With HSE, we obtain for ZrSnS₃Se (No. 12) a calculated smallest direct gap of 0.754 eV and a hole mass (harmonic mean over directions) of 0.588 m_e.
With r²SCAN, we obtain for intermetallic CoNiSn₄ (No. 123) a formation energy of -0.06 eV/atom.
Calculations on InAl₄P₄As (No. 160) with r²SCAN (remark: without LO-TO splitting) yield a highest zone-center phonon frequency of 471 cm-1.
With HSE, we obtain for Rb₂H₂S (No. 139) a formation energy of -0.64 eV/atom.
Calculations on Cs2MgH4 (I4/mmm) (+1.6% uniaxial strain along [100]) with AM05 yield a lowest optical phonon at the zone centre (negative if imaginary) of 59.60 cm⁻¹.
With rVV10, we obtain for SbAs₃S₂Se₄ (No. 8) a formation energy of -0.18 eV/atom.
Calculations on the strontium zirconium oxide SrZrO₃ (No. 62) ((001)-plane biaxial strain: +2%, cell clamped out of plane) with HISS yield a calculated band gap of 5.97 eV.
With GGA-PBEsol, we obtain for Ga₂Al₃P₂Sb₃ (No. 160) (P = 1.5 GPa) a calculated band gap of 0.39 eV.
Calculations on B₂AsSb (No. 160) (biaxial ε_∥ = +0.8%, (0001) plane) with GGA-PBEsol yield an energy relative to the unstrained cell of 1.824 meV/atom and a mean in-plane stress, positive in tension of 2.328 GPa.
Calculations on Hf₂TaSe₃Te₃ (No. 156) (biaxial ε_∥ = -4.5%, (0001) plane) with rVV10 yield an energy relative to the unstrained cell of 39.69 meV/atom and a mean in-plane stress, positive in tension of -5.368 GPa.
With GGA-PBEsol, we obtain for the thallium aluminum sulfide TlAlS₂ (No. 15) a formation energy of -0.86 eV/atom.
Calculations on intermetallic ScZrW₄ (No. 216) (biaxial ε_∥ = -2.25%, (111) plane) with r2SCAN+SOC yield a calculated band gap of 0.00 eV.
With DD-r2SCANH+SOC, we obtain for KY2F7 (Cmmm) a calculated band gap of 12.21 eV.
Calculations on Sr₂BN₂Cl (No. 166) with HSE yield a calculated smallest direct gap of 3.921 eV.
Calculations on SiGe7 (P-4m2) (at 4 GPa) with HSE yield a lowest optical phonon at the zone centre (negative if imaginary) of 73.64 cm⁻¹.
With GW (G₀W₀@HSE06), we obtain for the silver zinc gallium sulfide AgZnGaS₃ (No. 8) a calculated smallest direct gap of 2.359 eV.